Q: What does PBE+D3(BJ) give for a neutral Hf vacancy in HfSSe in P3m1 (27-atom cell, from the pure elements)?
A: The formation energy E_f is 7.16 eV.

Task: estimate the PBE+D3(BJ) result for a neutral Te vacancy defect (VTe) in Sn2SSe2Te in P3m1, No. 156 (supercell size: 24 atoms, reference: pure elements).
Answer: formation energy E_f 0.63 eV

Q: What does SevenNet-l3i5 (machine-learned potential) give for a neutral In-on-P antisite (InP) in ordered InP0.5As0.5 in R3m, No. 160 (in-plane biaxial strain of +3%, (0001) orientation (pseudocubic {111}), 28-atom simulation cell, elemental phases as reference)?
A: The formation energy E_f is 1.32 eV.

Task: estimate the WC result for a neutral Li interstitial (Li(i)) in ZnHg2Te3 in C2, No. 5 (supercell size: 24 atoms, reference: pure elements) (remark: doubtful: it includes the strain energy of another functional's geometry).
Answer: formation energy E_f -0.58 eV

Task: estimate the DFT-PBEsol result for a neutral native O interstitial (O(i)) in Al2O3 (aluminum oxide) in R-3, No. 148 (O-rich environment, 40 atoms per supercell).
Answer: formation energy E_f 3.12 eV

Q: What does DFT-PBEsol give for a neutral Ga-on-In antisite (site 2 of 2) in InGaAsSb in Pm (32-atom cell, from the pure elements) (remark: doubtful: it includes the strain energy of another functional's geometry)?
A: The formation energy E_f is 0.00 eV.

Task: estimate the PET-OMat-S (machine-learned potential) result for a neutral P vacancy (site 2 of 3) in Ga3AlP3As in R3m (32-atom cell, from the pure elements).
Answer: formation energy E_f 3.12 eV

Q: What does PBEsol+D3 give for a neutral Ga vacancy defect (VGa) (site 2 of 3) in AlGa3As2Sb2 in Pmm2, No. 25 (supercell size: 32 atoms, reference: pure elements) (remark: doubtful: it includes the strain energy of another functional's geometry)?
A: The formation energy E_f is 2.75 eV.

Task: estimate the MACE-MPA-0+D3(BJ) (machine-learned potential) result for a neutral S vacancy (site 2 of 5) in CdZn4S5 in Cm (30-atom cell, from the pure elements).
Answer: formation energy E_f 4.04 eV

Task: estimate the DFT-PBEsol result for a neutral Mg interstitial in MgZnO2 in P3m1 (under +2% of biaxial strain in the (0001) plane, 36-atom cell, from the pure elements).
Answer: formation energy E_f 2.23 eV

Task: estimate the MACE-MPA-0+D3(BJ) (machine-learned potential) result for a neutral H interstitial (H(i)) in ordered MoS0.25Se1.75 in Pm, No. 6 (supercell size: 24 atoms, reference: pure elements).
Answer: formation energy E_f 0.64 eV

Q: What does DFT-r2SCAN give for a neutral Ni vacancy defect (VNi) in L21 ZnNi2Ge (supercell size: 32 atoms, reference: pure elements)?
A: The formation energy E_f is 0.16 eV.

Q: What does optB88-vdW give for a neutral Ge-on-Si antisite (GeSi) in ordered Si0.5Ge0.5 in C2/c, No. 15 (Si-rich environment, 64 atoms per supercell) (remark: doubtful: it includes the strain energy of another functional's geometry)?
A: The formation energy E_f is 0.03 eV.

Q: What does r2SCAN+D3(BJ) give for a neutral O vacancy defect (VO) (site 3 of 8) in ordered Cd0.25Zn0.75O in P3m1, No. 156 (supercell size: 48 atoms, reference: pure elements)?
A: The formation energy E_f is 4.27 eV.

Q: What does DFT (LDA) give for a neutral Si vacancy (next to 4 Ge) in SnSi2CGe2 in Imm2 (30-atom cell, from the pure elements)?
A: The formation energy E_f is 0.05 eV.

Q: What does DFT-r2SCAN give for a neutral Mn-on-Si antisite (MnSi) in GaCo4Mn2Si in R-3m, No. 166 (supercell size: 32 atoms, reference: pure elements) (remark: doubtful: it includes the strain energy of another functional's geometry)?
A: The formation energy E_f is 1.68 eV.

Q: What does PET-OMAD-S (machine-learned potential) give for a neutral Ti-on-Se antisite (TiSe) in TiSe (titanium monoselenide) in Pnma, No. 62 (Se-rich environment, 32 atoms per supercell)?
A: The formation energy E_f is 7.15 eV.

Task: estimate the DFT-PBEsol result for a neutral Si vacancy defect (VSi) in PtTiSi in Pnma, No. 62 (supercell size: 24 atoms, reference: pure elements).
Answer: formation energy E_f 3.21 eV

Task: estimate the DFT-PBE result for a neutral B vacancy (site 2 of 2) in AlBN2 in Cm (under -0.5% of biaxial strain in the (001) plane (on the ordered crystal's own axes), 32-atom cell, from the pure elements).
Answer: formation energy E_f 7.67 eV

Task: estimate the r2SCAN+rVV10 result for a neutral As-on-In antisite (AsIn) in In2Pt10AsP in Pmmm, No. 47 (supercell size: 28 atoms, reference: pure elements) (remark: doubtful: it includes the strain energy of another functional's geometry).
Answer: formation energy E_f 2.34 eV

Q: What does DFT-PBE give for a neutral O vacancy (site 1 of 4) in Ba3HfZr2O9 in P2/m (30-atom cell, from the pure elements) (remark: doubtful: it includes the strain energy of another functional's geometry)?
A: The formation energy E_f is 6.69 eV.

Task: estimate the MACE-MPA-0 (machine-learned potential) result for a neutral Cu vacancy defect (VCu) in AlInCu2O4 in R-3m, No. 166 (supercell size: 32 atoms, reference: pure elements).
Answer: formation energy E_f 0.84 eV

Task: estimate the SevenNet-0 (machine-learned potential) result for a neutral Se vacancy (site 3 of 4) in MnBi2Se4 in P-1 (28-atom cell, from the pure elements) (remark: not the ground state).
Answer: formation energy E_f 1.52 eV

Task: estimate the MACE-MPA-0 (machine-learned potential) result for a neutral native O interstitial (O(i)) in Ge2N2O in Cmc21, No. 36 (supercell size: 30 atoms, reference: pure elements).
Answer: formation energy E_f 0.85 eV

Task: estimate the DFT (LDA) result for a neutral Li interstitial (Li(i)) in TiSiO4 (titanium orthosilicate) in I-4, No. 82 (supercell size: 24 atoms, reference: pure elements) (remark: doubtful: it includes the strain energy of another functional's geometry).
Answer: formation energy E_f -0.06 eV

Q: What does DFT-PBE give for a neutral Cu interstitial (Cu(i)) in AlH3 (alane) in Pnnm, No. 58 (H-rich environment, 48 atoms per supercell)?
A: The formation energy E_f is 2.46 eV.

Task: estimate the SevenNet-l3i5 (machine-learned potential) result for a neutral F interstitial (F(i)) in cubic scandium nitride (Sc-rich environment, 32 atoms per supercell).
Answer: formation energy E_f 0.12 eV

Task: estimate the MACE-MPA-0 (machine-learned potential) result for a neutral Zn-on-Cd antisite (ZnCd) in Ti2CdZnO6 in R3, No. 146 (supercell size: 40 atoms, reference: pure elements).
Answer: formation energy E_f -0.44 eV

Q: What does SevenNet-0+D3(BJ) (machine-learned potential) give for a neutral As-on-Al antisite (AsAl) in AlGaPAs in R3m, No. 160 (supercell size: 28 atoms, reference: pure elements)?
A: The formation energy E_f is 1.46 eV.

Task: estimate the r2SCAN+rVV10 result for a neutral Si interstitial in Si5C3 in P-43m (32-atom cell, C-rich) (remark: doubtful: it includes the strain energy of another functional's geometry).
Answer: formation energy E_f 2.96 eV

Task: estimate the DFT-PBE result for a neutral Te-on-S antisite (TeS) (site 1 of 2) in Pb4S2SeTe in P2/m, No. 10 (supercell size: 32 atoms, reference: pure elements) (remark: doubtful).
Answer: formation energy E_f 0.68 eV

Q: What does DFT-PBEsol give for a neutral Si-on-Zn antisite (SiZn) in ZnSiO3 (zinc metasilicate) in R32, No. 155 (supercell size: 40 atoms, reference: pure elements)?
A: The formation energy E_f is 1.77 eV.